We ran DFT (r2SCAN) on Ir1 Pt1 [No. 65] and found that its volume is 15.1 Å³ per atom.

We ran DFT-PBE on Rh1 Ru5 [No. 164] (+1.2% biaxial strain parallel to (0001)) and found that its energy relative to the unstrained cell is 7.037 meV/atom, its mean in-plane stress, positive in tension is 6.940 GPa and its density of states within about 0.4 eV of the Fermi level is 0.962 states/eV per atom.

We ran DFT-PBEsol on InScO3 [P63/mmc] (remark: without LO-TO splitting) and found that its highest zone-center phonon is 634 cm⁻¹.

When Nb1 Si4 Ti3 [No. 47] ((001)-plane biaxial strain: +2.4%, cell clamped out of plane) is calculated with DFT-PBEsol, the mean distance to the nearest neighbour is 2.615 Å, the shortest distance from Si to its first shell of neighbours is 2.598 Å and the longest distance from Si to its first shell of neighbours is 2.930 Å.